With transition-state theory on optB88-vdW//r2SCAN+rVV10, we obtain for the reaction WCl4* + H2 → WHCl3* + HCl on TiN(111), with a full layer of O in the places of the next N, and H on one O in three, carrying the product of O-H* + WCl5 → O-WCl4* + HCl (0.93 nm² cell, gas at 10 Pa) (remark: not checked against measurements; the precursor's own reaction is doubtful) a −kB d ln k_des/d(1/T) of the gaseous product at 250 °C of 0.26 eV and a log10 of the first-order rate constant for desorption of the gaseous product in s⁻¹ at 250 °C of 12.7.

With HSE06-D3(BJ)//r2SCAN+rVV10, we obtain for the reaction O-H* + Hf(NO3)4 → O-Hf(NO3)3* + HNO3 at a full inhibitor layer of (dimethylamino)trimethylsilane (bound by SiMe3(NMe2) + H* → SiC3H9* + C2H7N; 2.5 per nm²) on amorphous HfO2 with 6.7 OH per 100 Å² of surface (1.19 nm² cell) (remark: not checked against measurements; one patch of a glass that a learned potential made) a reaction energy from the separated reactants to the separated products of -0.73 eV.

Calculations on H2 adsorbed on amorphous SiO2 with 4.1 OH per nm², carrying the product of O-H* + Mo(MeCp)(CO)2(NO) → O-Mo(CO)2(NO)* + MeCpH (1.45 nm² cell, gas at 10 Pa) with transition-state theory on HSE06-D3(BJ)//r2SCAN+rVV10 (remark: not checked against measurements; one patch of a glass that a learned potential made; the slab has a lower form) yield a log10 θeq of the intact molecule at 250 °C, neglecting reactions of -7.7.

With r2SCAN+rVV10, we obtain for the reaction C8H20NSi* → CH2* + C7H18NSi* at a full inhibitor layer of (tert-butyl)(dimethylamino)dimethylsilane (bound by SiMe2(tBu)(NMe2) → SiC8H20N* + ½ H2; 1.9 per nm²) on pristine Ru(0001) (1.57 nm² cell) (remark: other bonds change too) a q_Bader of the reacting Ru atom at the transition state of 0.11 e, a q_Bader of the reacting Si atom at the transition state of 2.56 e, a q_Bader of the reacting C atom at the transition state of -0.86 e and a q_Bader of the reacting N atom at the transition state of -1.39 e.

With transition-state theory on optB88-vdW//r2SCAN+rVV10, we obtain for the reaction HfCp(NMe2)3 → Hf(C5H5)(NMe2)2* + NMe2* (HfCp(NMe2)3 = (cyclopentadienyl)tris(dimethylamido)hafnium) at a full inhibitor layer of 1-octanethiol (bound by OctSH → C8H17S* + ½ H2; 6.1 per nm²), less one molecule per cell, on pristine W(110) (1.48 nm² cell, gas at 10 Pa) (remark: not checked against measurements; from a constrained structure, not a true saddle; the inhibitors move aside, over an unknown barrier; with estimated vibrations) a base-10 logarithm of the unimolecular rate constant from the adsorbed state in s⁻¹ at 250 °C of -83.6.

Calculations on dimethylbis(methylcyclopentadienyl)hafnium adsorbed on a full inhibitor layer of butanethiol (bound by BuSH → C4H9S* + ½ H2; 6.1 per nm²), less one molecule per cell, on bare Cu(111) (1.48 nm² cell, gas at 10 Pa) with transition-state theory on rev-vdW-DF2//r2SCAN+rVV10 (remark: not checked against measurements; with estimated vibrations) yield a log10 θeq of the intact molecule at 250 °C, neglecting reactions of -10.1.